Simulation summary

When the first intermediate in the aqueous cleavage of the P-F bond of [PH(O)2-F]⁻ by acid hydrolysis with H3O⁺ (3 further explicit waters, etchant at 1 mol/L, associative path; at this point: adduct) is calculated with ωB97M-V/SMD//B3LYP-D4, the P-F Wiberg bond order (bond to the leaving group) is 0.40, the intrinsic atomic orbital charge on the central P is 1.97 e and the intrinsic atomic orbital charge on the leaving F is -0.68 e.